Calculated properties

## Hg2Cd2S3Se (space group P3m1)
WC results
theoretical band gap: 0.00 eV